DFT results

With Stillinger-Weber (force field), we obtain for CdHgZn₄Se₆ [P3m1] an arithmetic mean of the Voigt and Reuss shear moduli of 27.06 GPa, a Hill Young's modulus EH of 70.81 GPa, a c11 of 109.1 GPa, a c12 of 46.64 GPa, a c13 of 38.02 GPa and a c33 of 93.82 GPa.
With r2SCAN meta-GGA, we obtain for AlHF₂ [C2/c] an arithmetic mean of the Voigt and Reuss shear moduli of 58.13 GPa, a Hill Young's modulus EH of 119.5 GPa, a highest Gamma-point phonon wavenumber of the calculated cell of 2060 cm^-1, a mixing energy relative to AlH₃ and AlF₃ in the R-3c structure of 30.34 meV atom⁻¹, a polycrystalline Poisson's ratio ν (Hill average) of 0.028 and a longitudinal sound velocity vl (polycrystalline) of 6.661 km/s.
With PET-MAD-S 1.6 (machine-learned potential), we obtain for NbPdGe [P6₃mc] an arithmetic mean of the Voigt and Reuss shear moduli of 50.96 GPa, a Hill Young's modulus EH of 137.9 GPa, a c11 of 238.5 GPa, a c12 of 156.6 GPa, a c13 of 118.0 GPa and a c33 of 178.6 GPa.
Calculations on In3AsS3 [Cm] with MACE-MPA-0+D3(BJ) (machine-learned potential) yield an arithmetic mean of the Voigt and Reuss shear moduli of 13.08 GPa, a Hill Young's modulus EH of 34.61 GPa, a polycrystalline Poisson's ratio ν (Hill average) of 0.323, a longitudinal sound velocity vl (polycrystalline) of 3.343 km/s, a polycrystalline transverse sound velocity of 1.711 km/s and an elastic Debye temperature θD of 189.4 K.
Calculations on BaIn2P2 [P63/mmc] with PET-OMat-S (machine-learned potential) yield an arithmetic mean of the Voigt and Reuss shear moduli of 32.03 GPa, a Hill Young's modulus EH of 77.91 GPa, a c11 of 82.97 GPa, a c12 of 23.92 GPa, a c13 of 26.39 GPa and a c33 of 93.08 GPa.
Calculations on B₇N₅As₂ [I-4m2] with MACE-MPA-0 (machine-learned potential) (remark: doubtful: it relaxed to a cell whose proportions differ from the given one's by over 8%) yield an arithmetic mean of the Voigt and Reuss shear moduli of 183.5 GPa, a Hill Young's modulus EH of 451.4 GPa, a c11 of 471.8 GPa, a c12 of 147.6 GPa, a c13 of 187.0 GPa and a c33 of 531.6 GPa.
Calculations on Hg2Sn2As3Sb [C2] with MACE-MPA-0 (machine-learned potential) yield an arithmetic mean of the Voigt and Reuss shear moduli of 11.05 GPa, a Hill Young's modulus EH of 29.82 GPa, a polycrystalline Poisson's ratio ν (Hill average) of 0.350, a longitudinal sound velocity vl (polycrystalline) of 2.686 km/s, a polycrystalline transverse sound velocity of 1.292 km/s and an elastic Debye temperature θD of 137.8 K.
Calculations on In₂Ga₂AlSb₅ [R3m] with DFT (PBEsol) yield an arithmetic mean of the Voigt and Reuss shear moduli of 24.39 GPa, a Hill Young's modulus EH of 62.46 GPa, a c11 of 82.77 GPa, a c12 of 32.01 GPa, a c13 of 26.57 GPa and a c33 of 91.22 GPa.